Simulation summary

CaCoOS in P6₃mc (at 600 kelvin) was studied in r2SCAN, where its phononic part of the thermal conductivity equals 4.2 W/m-K, its lattice thermal conductivity κ_pure of isotopically pure material equals 4.2 W/m-K, its phonon thermal conductivity for a grain size of 100 nm equals 3.3 W/m-K, its phonon thermal diffusivity equals 1.8 mm²/s, its isochoric volumetric heat capacity equals 2.39 MJ/(m³ K) and its heat-capacity-weighted anharmonic linewidth (% of frequency) equals 3.1.

Electron transport in Zn₃Ta₂O₈ in C2/c was studied in HSE06 + SOC, where its maximum power factor divided by relaxation time at 300 K equals 5.5 ×10¹⁰ W/(m K² s), its maximum power factor divided by relaxation time at 600 K equals 14 ×10¹⁰ W/(m K² s) and its maximum power factor divided by relaxation time at 900 K equals 20 ×10¹⁰ W/(m K² s).